Simulation summary

Task: estimate the r²SCAN result for In3Al2PSb4 (space group C2) (-3% biaxial strain in the (001) plane).
Answer: harmonic mean of the directional hole effective masses 0.169 m0, energy difference ΔE with respect to the unstrained lattice 16.80 meV/atom and mean in-plane stress (negative in compression) -2.995 GPa

Q: What does GGA-PBEsol give for Zn2SnSiW2O12 (space group P-3, #147)?
A: The harmonic mean of the directional hole effective masses is 2.128 m0.

Q: What does TASK give for GeSc4Se7 (space group P-3m1, #164)?
A: The harmonic mean of the directional hole effective masses is 0.798 m0.

Q: What does GGA-PBEsol give for MgB2GeO6 (space group R-3, #148) (+1.5% [1-100]/[0001] shear strain)?
A: The harmonic mean of the directional hole effective masses is 1.477 m0, the energy difference ΔE with respect to the unstrained lattice is 0.419 meV/atom and the shear stress τ is 1.072 GPa.

Task: estimate the HSE result for VScMg2O6 (space group R3, #146) (remark: doubtful).
Answer: harmonic mean of the directional hole effective masses 2.449 m0

Task: estimate the rVV10 result for C12H8AgN5O3 (space group C2) (at 6 GPa).
Answer: harmonic mean of the directional hole effective masses 3.565 m0

Q: What does r²SCAN give for ZnBaO2 (space group P3_121, #152) (-1.6% equibiaxial strain in (10-10))?
A: The harmonic mean of the directional hole effective masses is 2.455 m0, the energy difference ΔE with respect to the unstrained lattice is 3.728 meV/atom and the mean in-plane stress (negative in compression) is -2.039 GPa.

Task: estimate the rVV10 result for C14H22CuN4 (space group P-1, #2) (remark: doubtful).
Answer: harmonic mean of the directional hole effective masses 6.714 m0